Computed values

phenol adsorbed on bare α-Al2O3(0001) (coverage 0.73 per nm², intact) was studied in r2SCAN+rVV10, where its adsorption energy E_ads (negative = exothermic) equals -1.79 eV.
Within RPBE-D3//r2SCAN+rVV10, hexamethyldisiloxane adsorbed on α-cristobalite SiO2(101) with 4.9 single silanols per nm² (coverage 0.61 per nm², intact) (remark: the same calculation in r2SCAN+rVV10 missed its lab check) is found to have an adsorption energy E_ads (negative = exothermic) of -0.80 eV.
Within RPA+rSE@PBEsol//r2SCAN+rVV10, EtOH adsorbed on Si(100)-(2×1), with one H on each dimer atom (coverage 0.85 per nm², intact) (remark: not checked against measurements) is found to have an adsorption energy E_ads (negative = exothermic) of -0.35 eV.
AlEt3 adsorbed on amorphous HfO2 with 6.7 OH per nm² (coverage 0.84 per nm², intact) was studied in r2SCAN+rVV10 (remark: not checked against measurements; one small patch, and a learned potential made the glass; counts from the monomer, though the vapour can be largely dimers), where its adsorption energy E_ads (negative = exothermic) equals -2.01 eV.